Cd2Ag3 (space group Immm) by r2SCAN meta-GGA → density of states N(E) averaged over approximately EF ± 0.2 eV 0.252 states/eV per atom